First-principles data

* interstitial molecular O2 in low-density amorphous InGaZnO4 (ρ = 5.24 g/cm³), site beside a cavity, triplet O2 when q = 0, no metal–O bond at either end: HSE06 (remark: a learned potential made the glass; not checked against measurements, and a related check on crystals missed; one site in one model) transition level below conduction band (0/-2) 0.21 eV, transition level below conduction band (0/-1) -0.27 eV, transition level below conduction band (-1/-2) 0.68 eV